Crystal; Space group; Method; Result
monoclinic Fe2Co3Ga; C2/m, no. 12; MACE-MPA-0 (machine-learned potential); "isotropic shear modulus μ (Hill approximation) 69.54 GPa; E_VRH 185.3 GPa; highest phonon frequency at q = 0 for the cell used in the calculation 267.9 cm⁻¹; Hill-averaged Poisson ratio 0.333; longitudinal sound speed in the polycrystalline material 5.753 km s⁻¹; vt (polycrystal) 2.880 km s⁻¹"
wurtz-stannite Ag2HgGeS4; Pmn21; MACE-MPA-0 (machine-learned potential); "isotropic shear modulus μ (Hill approximation) 14.19 GPa; E_VRH 38.92 GPa; highest phonon frequency at q = 0 for the cell used in the calculation 338.1 cm⁻¹; Hill-averaged Poisson ratio 0.371; longitudinal sound speed in the polycrystalline material 3.597 km s⁻¹; vt (polycrystal) 1.629 km s⁻¹"
monoclinic InAl3P3As; Pm, no. 6; GFN1-xTB (tight binding); "isotropic shear modulus μ (Hill approximation) 28.72 GPa; E_VRH 75.45 GPa; Hill-averaged Poisson ratio 0.314; HV (empirical estimate) 4.337 GPa; longitudinal sound speed in the polycrystalline material 5.628 km s⁻¹; vt (polycrystal) 2.933 km s⁻¹"
monoclinic Ca2Pd2SnGe3; Cm, no. 8; PET-MAD-S 1.6 (machine-learned potential); "isotropic shear modulus μ (Hill approximation) 32.51 GPa; E_VRH 84.38 GPa; highest phonon frequency at q = 0 for the cell used in the calculation 225.8 cm⁻¹; E_mix (ref. CaPdSn2 and CaPdGe2, both Cmcm) 12.69 meV atom⁻¹; Hill-averaged Poisson ratio 0.298; longitudinal sound speed in the polycrystalline material 4.149 km s⁻¹"
monoclinic InGaAl6As6BiSb; Cm, no. 8; PET-MAD-S 1.6 (machine-learned potential); "isotropic shear modulus μ (Hill approximation) 32.80 GPa; E_VRH 83.32 GPa; highest phonon frequency at q = 0 for the cell used in the calculation 367.6 cm⁻¹; E_mix (ref. In2Al6As6BiSb and Ga2Al6As6BiSb, both Cm) -0.227 meV atom⁻¹; Hill-averaged Poisson ratio 0.270; longitudinal sound speed in the polycrystalline material 4.759 km s⁻¹"
orthorhombic ZrTa7Co2Ni2; Cmm2, no. 35; MACE-MPA-0 (machine-learned potential); "isotropic shear modulus μ (Hill approximation) 61.49 GPa; E_VRH 169.0 GPa; highest phonon frequency at q = 0 for the cell used in the calculation 250.7 cm⁻¹; E_mix (ref. Ta4CoNi and Zr4CoNi, both Cmme) 17.47 meV atom⁻¹; Hill-averaged Poisson ratio 0.375; longitudinal sound speed in the polycrystalline material 4.718 km s⁻¹"
rhombohedral Cd2Al3InO8; R-3m, no. 166; HSE06 hybrid DFT; "isotropic shear modulus μ (Hill approximation) 72.26 GPa; E_VRH 190.8 GPa; E_mix (ref. CdIn2O4 and CdAl2O4, both Fd-3m) 21.92 meV atom⁻¹; Hill-averaged Poisson ratio 0.320; longitudinal sound speed in the polycrystalline material 6.860 km s⁻¹; vt (polycrystal) 3.528 km s⁻¹"
monoclinic Ti8AlSb2; C2/m, no. 12; PET-MAD-S 1.6 (machine-learned potential); "isotropic shear modulus μ (Hill approximation) 39.48 GPa; E_VRH 103.9 GPa; Hill-averaged Poisson ratio 0.315; longitudinal sound speed in the polycrystalline material 5.165 km s⁻¹; vt (polycrystal) 2.682 km s⁻¹; Debye temperature ΘD from the average sound velocity 341.1 K"
monoclinic Fe4Pt3Ni; C2/m, no. 12; SevenNet-0 (machine-learned potential); "isotropic shear modulus μ (Hill approximation) 33.54 GPa; E_VRH 90.59 GPa; Hill-averaged Poisson ratio 0.351"
FeCo4Pd6Cu; Pmm2; EAM (force field); "isotropic shear modulus μ (Hill approximation) 58.15 GPa; E_VRH 157.7 GPa; highest phonon frequency at q = 0 for the cell used in the calculation 254.4 cm⁻¹; Hill-averaged Poisson ratio 0.356; longitudinal sound speed in the polycrystalline material 5.002 km s⁻¹; vt (polycrystal) 2.366 km s⁻¹"
orthorhombic ScCu2Si; Cmcm, no. 63; PET-MAD-S 1.6 (machine-learned potential); "isotropic shear modulus μ (Hill approximation) 65.21 GPa; E_VRH 166.5 GPa; Hill-averaged Poisson ratio 0.277; longitudinal sound speed in the polycrystalline material 6.060 km s⁻¹; vt (polycrystal) 3.368 km s⁻¹; Debye temperature ΘD from the average sound velocity 458.5 K"
monoclinic La6PAs5; C2/m, no. 12; SevenNet-l3i5 (machine-learned potential); "isotropic shear modulus μ (Hill approximation) 33.14 GPa; E_VRH 85.28 GPa; Hill-averaged Poisson ratio 0.287; longitudinal sound speed in the polycrystalline material 4.353 km s⁻¹; vt (polycrystal) 2.381 km s⁻¹; Debye temperature ΘD from the average sound velocity 256.3 K"
CsPbI2Cl; Pmn21; PET-MAD-S 1.6 (machine-learned potential); "isotropic shear modulus μ (Hill approximation) 7.12 GPa; E_VRH 18.40 GPa; highest phonon frequency at q = 0 for the cell used in the calculation 188.9 cm⁻¹; E_mix (ref. CsPbI3 and CsPbCl3, both Pnma) 9.874 meV atom⁻¹; Hill-averaged Poisson ratio 0.293; longitudinal sound speed in the polycrystalline material 2.211 km s⁻¹"
tetragonal RaCd2P2; I4/mmm, no. 139; DFT (PBEsol); "isotropic shear modulus μ (Hill approximation) 25.64 GPa; E_VRH 66.08 GPa; C11 116.9 GPa; C12 22.32 GPa; C13 28.25 GPa; C33 82.13 GPa"
tetragonal Cs2TeCl4Br2; I4/mmm, no. 139; PET-OMat-S (machine-learned potential); "isotropic shear modulus μ (Hill approximation) 4.82 GPa; E_VRH 12.03 GPa; C11 14.00 GPa; C12 4.50 GPa; C13 5.34 GPa; C33 12.78 GPa"
VMoMnFeAl; R3m; SevenNet-0 (machine-learned potential); "isotropic shear modulus μ (Hill approximation) 38.24 GPa; E_VRH 106.6 GPa; C11 217.7 GPa; C12 137.0 GPa; C13 127.9 GPa; C33 287.8 GPa"